When tetragonal potassium manganese fluoride (I4/mcm) is calculated with r2SCAN with spin–orbit coupling, the MAE density is 0.0019 MJ/m³.
We ran HSE06 with spin–orbit coupling on AlP₁₋ₓSbₓ (x = 0.25)/AlₓGa₁₋ₓAs (x = 0.75), (001) orientation, at the in-plane lattice constant of GaAs (remark: the electron barrier from the first layer into the second and hole barrier from the first layer into the second missed their lab checks) and found that its Ec(Al₀.₇₅Ga₀.₂₅As) - Ec(AlP₀.₇₅Sb₀.₂₅) is 0.339 eV.
When Au₄Zn₄Sn (I4/m) is calculated with DFT-r2SCAN, the electric field gradient Vzz at Au is 5.06 ×10²¹ V/m², the asymmetry parameter of the electric field gradient at Au is 0.72, the magnitude of e²qQ/h at the Au site is 66.9 MHz and the max. NQR freq. (Au) is 36.2 MHz.
We ran DFT-r2SCAN on B1 neptunium arsenide (NpAs) and found that its D(EF) is 0.13 per eV per atom and its bare linear specific-heat coefficient γb is 0.62 mJ/(mol K²).
When CrIrAl₅ (P4/mmm) is calculated with DFT-r2SCAN, the electric field gradient Vzz at Ir is 13.8 ×10²¹ V/m² and the asymmetry parameter of the electric field gradient at Ir is 0.00.
When beta-magnesium molybdate (temp. 300 K) is calculated with DFT-r2SCAN, the phonon frequency below which 90% of the heat is carried is 241 cm-1.
We ran DFT-HSE06 on In vacancy in In2AsP (P-4m2) (remark: further charges may be stable) and found that its (3+/1+) level relative to the valence band maximum is 0.17 eV, its (3+/1+) level's depth below the conduction band minimum is 0.72 eV, its (1+/3-) level relative to the valence band maximum is 0.88 eV and its (1+/3-) level's depth below the conduction band minimum is 0.01 eV.
We ran DFT-r2SCAN on V4MoFe (P4/mmm) and found that its stiffness coefficient c44 is 44.4 GPa and its stiffness coefficient c66 is 76.4 GPa.
When Ba₄AuO (I4₁/a) is calculated with DFT-r2SCAN, the net magnetization is 0.0 μ_B/atom.
When RbLiHgSe₂ (I4̄m2) is calculated with r2SCAN+rVV10, the electric field gradient Vzz at Hg is 2.09 ×10²¹ V/m², the asymmetry parameter of the electric field gradient at Hg is 0.00, the magnitude of e²qQ/h at the Hg site is 19.6 MHz and the max. NQR freq. (Hg) is 9.80 MHz.
When Co2IrSb6 (P-31m) is calculated with DFT-r2SCAN, the electric field gradient Vzz at Ir is -2.04 ×10²¹ V/m² and the asymmetry parameter of the electric field gradient at Ir is 0.00.
We ran DFT-r2SCAN on Rb₂MoO₃(SeO₃) (Pnma) (temp. 300 K) and found that its phonon frequency below which 50% of the heat is carried is 60 cm-1.
We ran r2SCAN+rVV10 on RbCdInBi2 (I-4m2) and found that its total DOS at the Fermi energy calculated with SOC is 0.15 per eV per atom.
We ran r2SCAN with spin–orbit coupling on Cu3Ni3S8 (R-3m) and found that its MAE density is 0.011 MJ/m³ and its MAE is 0.0052 meV per magnetic atom.
When C14H12CdN8S2 (P-1) is calculated with r2SCAN with spin–orbit coupling (remark: The holes are so heavy that they may hop rather than move in bands, which the calculation assumes), the undoped electrical conductivity over relaxation time along the best-conducting direction at 900 K is 2.5e-05 ×10¹⁸ per Ω m s, the undoped electrical conductivity normalised by relaxation time τ (second principal axis, 900 K) is 6e-06 ×10¹⁸ per Ω m s and the undoped conductivity-to-relaxation-time ratio in the third most conductive principal direction at 900 K is 8.3e-07 ×10¹⁸ per Ω m s.
When CdI2-type silicon disulfide (P3̄m1) is calculated with r2SCAN+rVV10, the one-dimensional r.m.s. amplitude of vibration of silicon atoms at 0 K is 0.048 angstrom and the one-dimensional r.m.s. amplitude of vibration of sulfur atoms at 0 K is 0.047 angstrom.
When FeIrPt2 (Cmmm) is calculated with DFT-r2SCAN, the asymmetry parameter of the electric field gradient at Fe is 0.33, the electric field gradient Vzz at Ir is 3.01 ×10²¹ V/m², the asymmetry parameter of the electric field gradient at Ir is 0.67, the magnitude of e²qQ/h at the Ir site is 59.4 MHz and the max. NQR freq. (Ir) is 31.8 MHz.
When electrons in the conduction band of Zn₄InGaO₇ (P6₃/mmc) is calculated with r2SCAN with spin–orbit coupling, the S (600 K, doping 1e+20 cm⁻³) is -65 μV K⁻¹.
When La₄RhAu (P4/mcc) is calculated with DFT-r2SCAN, the net magnetization is 0.0 μ_B/atom.
When RbHg2 (Imma) is calculated with DFT-r2SCAN, the electric field gradient Vzz at Hg is 5.76 ×10²¹ V/m² and the asymmetry parameter of the electric field gradient at Hg is 0.25.
When Co₃Ir (Pmmn) is calculated with r2SCAN with spin–orbit coupling, the MAE density is 1.65 MJ/m³, the MAE is 0.16 meV per magnetic atom, the anisotropy field Ba is 2.6 T, the dimensionless magnetic hardness (κ) is 0.90 and the upper limit of the energy product is 510 kJ/m³.
We ran r2SCAN+rVV10 on Cu₂In₂Te₃S (C2) and found that its RMS atomic displacement (Te, a axis, 298 K) is 0.110 angstrom, its RMS atomic displacement (Te, b axis, 298 K) is 0.108 angstrom, its Te c-axis RMS displacement at 298 K is 0.106 angstrom, its RMS atomic displacement (S, a axis, 298 K) is 0.107 angstrom, its RMS atomic displacement (S, b axis, 298 K) is 0.108 angstrom and its S c-axis RMS displacement at 298 K is 0.109 angstrom.
We ran DFT-r2SCAN on CeAuZn (Pnma) and found that its electric field gradient Vzz at Au is 34.8 ×10²¹ V/m², its asymmetry parameter of the electric field gradient at Au is 0.01, its magnitude of e²qQ/h at the Au site is 460 MHz and its max. NQR freq. (Au) is 230 MHz.
We ran r2SCAN with HSE06 band edges on interstitial Cu (Cuᵢ) in Cu₂MgO₄ (I4₁/a) (μi fixed by the host's decomposition phases) and found that its E_form at the VBM (q = +2) is 0.01 eV.